First-principles data

| Crystal | System | Theory | Remark | Piezoelectric coupling coefficient kt^2 [%] |
|---|---|---|---|---|
| wurtzite-structure AlN containing 4.17 at.% zinc and 4.17 at.% titanium relative to total cations | stress-free, one quasi-random Al44Zn2Ti2N48 cell | DFT-PBEsol | the same calculation in r2SCAN+rVV10 missed its lab check | 7.8 |
| wurtzite GaN with Li on 12.5% of the cation sites and Nb on 12.5% of the cation sites | stress-free, one quasi-random Ga36Li6Nb6N48 cell | r2SCAN+rVV10 | not checked against measurements; the gap is narrow, which makes responses unsure; functionals disagree widely | 0.0 |
| wurtzite-structure AlN containing 25 at.% zinc and 8.33 at.% tungsten relative to total cations | stress-free, one quasi-random Al32Zn12W4N48 cell | DFT-HSE06 | the same calculation in r2SCAN+rVV10 missed its lab check | 5.0 |
| Sc-doped wurtzite GaN (33.3% of cations replaced), dopants in full columns along [0001] | stress-free, Ga32Sc16N48 cell | DFT (LDA) | not checked against measurements | 8.6 |
| B-substituted wurtzite Al0.67Sc0.33N (8.33% cation-site substitution) | (0001) film at +3% biaxial strain, one quasi-random Al28Sc16B4N48 cell | r2SCAN+rVV10 | this method missed its lab check; functionals disagree widely | 33.2 |